{"formula": "4H-SiC", "sg": "P63mc", "case": "F on C's site next to N on C's site, 4H polytype, charge +1, spin 1/2, on the hexagonal site of C and the quasi-cubic site of C, about C1 symmetry, nucleus: C with 4 Si at 1.86 to 1.90 Å, 1.86 Å from the atom with the most spin", "xc": "PBEsol on HSE06 geometries", "remark": "this charge is never the stable one", "A_iso(¹³C) [MHz]": 27.6, "dipolar part of the ¹³C hyperfine interaction, (A∥ − A_iso)/2 [MHz]": 3.71, "Voronoi spin population of the atom [electrons]": 0.051}
{"formula": "C", "sg": "Fd-3m", "case": "vacancy of C next to interstitial H, charge -2, spin 1/2, about Cs symmetry, nucleus: C with 3 C at 1.48 to 1.51 Å, with the most spin, mean of 2 alike", "xc": "DD-PBE0 on HSE06 geometries", "A_iso(¹³C) [MHz]": 184, "dipolar part of the ¹³C hyperfine interaction, (A∥ − A_iso)/2 [MHz]": 40.7, "Voronoi spin population of the atom [electrons]": 0.363}